1. ZnZr5(110) slab (P4/mmm), 8.9 Å thick film: HSE (remark: doubtful: it includes the strain energy of another functional's geometry) surface energy 1.61 J/m²